First-principles data

Calculations on Au1 Pd1 W1 (#62) with r2SCAN yield a volume of 16 Å³ per atom.

With r2SCAN, we obtain for Hf1 N2 (#140) a volume of 10 Å³ per atom.